Compound	Symmetry	Functional	Volume [Å^3/atom]
SnMoS₄	Cm	optB88-vdW	21.5